DFT results

Crystal & Space group & Case & Method & Result \\
\hline
YLuGeAs & #160 & spin-orbit: if heavy & the bands' velocities (r²SCAN, with PBEsol's spin-orbit correction) & plasma energy in r2SCAN 4.15 eV \\
TiSiAs & #129 & - & PBEsol & shear modulus 106 GPa; Young's modulus 253 GPa \\
TiNiSi & F-43m & (110) surface, no spin & r2SCAN & surface energy 2.6 J/m² \\
MnTiGeO₅ & No. 2 & - & r²SCAN+U & shear modulus 60 GPa; Young's modulus 157 GPa \\